formula & method & work of separation per unit area [J m-2] & smallest cross-interface atomic separation [Å] & contact potential difference (CPD) [eV] \\
\hline
I4/mmm diplatinum silicide (112)/Pm$\bar{3}$m BaMoO$_{3}$(110) interface & r2SCAN+rVV10 & 1.42 & 2.10 & 1.86 \\